DFT results

Within r2SCAN+rVV10, tetragonal As1 Ba1 Sn1 in P4/nmm, tetragonal is found to have an unscreened Drude ħω_p of 3.71 eV, an unscreened plasma energy (minimum over polarisation directions) of 2.03 eV, a lowest volume plasmon energy E_p of 1.10 eV, a width of the transparency window above the plasmon of 0.00 eV, a solar absorptance α_s (opaque) of 58 % and a daylight transmittance of a 10 nm film of 48 %.
tetragonal P5 Sr8 Te1 in I-4, tetragonal was studied in r2SCAN+rVV10, where its unscreened Drude ħω_p equals 1.46 eV, its lowest volume plasmon energy E_p equals 0.99 eV, its width of the transparency window above the plasmon equals 0.00 eV, its solar absorptance α_s (opaque) equals 76 %, its daylight transmittance of a 10 nm film equals 81 % and its hyperbolic spectral bandwidth Δ(ħω) equals 0.00 eV.
monoclinic Al3 Ca3 P1 in P21/m, monoclinic was studied in DFT-r2SCAN, where its unscreened Drude ħω_p equals 2.60 eV, its unscreened plasma energy (minimum over polarisation directions) equals 0.75 eV, its lowest volume plasmon energy E_p equals 12.98 eV, its solar absorptance α_s (opaque) equals 49 %, its daylight transmittance of a 10 nm film equals 21 % and its hyperbolic spectral bandwidth Δ(ħω) equals 0.76 eV.
Hf3Ag in Pm-3n was studied in DFT-r2SCAN, where its unscreened Drude ħω_p equals 4.05 eV, its lowest volume plasmon energy E_p equals 15.63 eV, its localised surface plasmon Q factor (−ε_1/ε_2) for 633 nm light equals 0.46, its solar absorptance α_s (opaque) equals 35 %, its daylight transmittance of a 10 nm film equals 19 % and its average interband ε₂ between 800 and 2500 nm equals 40.